crystal	symmetry	case	theory	remark	ΔE_sub [eV]
MoS₂Te₂W	P2₁/m	Bi_Mo, substitution level 1/4	rVV10	-	3.10
AgAl₃Au₄Ca₂	C222	Hg_Al (5-fold site), substitution level 1/9	PET-MAD-S 1.6 (machine-learned potential)	-	0.86
monoclinic strontium metaniobate	-	S_O (site 5 of 6), substitution level 1/24	HSE06	-	3.98
LaNRh₂Si₂	I4/mmm	F_N, substitution level 1/5	r2SCAN	-	-1.00
GaIn₃Sb₄	Cm	Se_Sb (site 6 of 8), substitution level 1/24	vdW-DF2	doubtful: it includes the strain energy of another functional's geometry	-0.71
Bi2CuO4	P4/ncc	Pt substituting for Cu, 1 in 4	HSE06	not the ground state; doubtful: it includes the strain energy of another functional's geometry	0.34
Mg5Cd3S8	P-4	Cu substituting for Cd (site 1 of 2), 1 in 6	MACE-MPA-0 (machine-learned potential)	-	1.17
Ru₃Sn₇	Im3̄m	Os_Ru, substitution level 1/12	HSE06	doubtful: it includes the strain energy of another functional's geometry	0.88
Al₃In₅Sb₈	Amm2	Sn_Sb (site 4 of 6), substitution level 1/16	r2SCAN	-	1.02
AgBaSbSr	F4̄3m	Ge_Sb, substitution level 1/8	r²SCAN+SOC	doubtful	1.51
cubic Laves phase Co₂Nb	-	As_Co, substitution level 1/16	r2SCAN	-	-1.47
Nb4Al2CN	P-3m1	Ta substituting for Nb (next to 3 C), 1 in 16	PBEsol	-	0.02
Fe3Al2Si3	P-1	Zn substituting for Al (15-fold site), 1 in 8	LDA	doubtful: it includes the strain energy of another functional's geometry	0.88
VW₂	I4/mmm	Mn_V, substitution level 1/9	r2SCAN	-	0.85
In₆YZn	P4/mmm	Sn_In (site 1 of 2), substitution level 1/24	PBEsol	-	-0.12
FePd₅Sb	P4/mmm	Co_Fe, substitution level 1/4	r2SCAN	doubtful: it includes the strain energy of another functional's geometry	0.56
CGaHfTi	P3̄m1	B_C (next to 6 Ti), substitution level 1/8	PET-MAD-S 1.6 (machine-learned potential)	-	1.41
Ga₂Mg₅Zn	P6₃/mmc	Cu_Zn, substitution level 1/6	r2SCAN	doubtful	-0.26
Al₃MoNb₁₂	Pmmm	Hg_Al (site 1 of 2), substitution level 1/6	PBEsol	-	0.79
A15 V3Ir	Pm-3n	W substituting for Ir, 1 in 8	SevenNet-0 (machine-learned potential)	-	1.43
Bi₈La₄Ni₃	P4̄m2	Sn_Bi (site 2 of 4), substitution level 1/16	r2SCAN	-	0.41
Ba₂O₃Sr	Fddd	Cl_O (site 1 of 2), substitution level 1/12	vdW-DF-cx	doubtful: it includes the strain energy of another functional's geometry	2.10
La₂Ni₉Si	Cmmm	Gd_La, substitution level 1/6	PET-OMat-S (machine-learned potential)	-	-0.08
L12 Ag₃In	-	Bi_Ag, substitution level 1/24	rev-vdW-DF2	doubtful: it includes the strain energy of another functional's geometry	0.70
LiCNS	Pnma	Te substituting for S, 1 in 16	PBEsol	doubtful: the cell isn't fully relaxed	1.48
CCr₂Si₂Y₂	C2/m	Ge_Si, substitution level 1/8	r2SCAN	-	0.08
Zr6AlTe2	P31m	Se substituting for Te, 1 in 6	PBEsol	-	-0.48
zinc tantalate	P4₂/mnm	Bi_Ta, substitution level 1/8	BEEF-vdW	doubtful: it includes the strain energy of another functional's geometry	7.54
Ru2O5	C2/c	P substituting for O (site 2 of 3), 1 in 20	SevenNet-0 (machine-learned potential)	-	-0.98
As₂Fe₄Y	P4₂/mnm	P_As, substitution level 1/8	r2SCAN	-	-0.71
EuI₄La	C2/c	Ti_Eu, substitution level 1/4	HSE06	doubtful: it includes the strain energy of another functional's geometry	3.10
silver hexafluorotantalate	P4₂/mcm	Br_F (site 1 of 2), substitution level 1/24	HSE06	doubtful: it includes the strain energy of another functional's geometry	2.85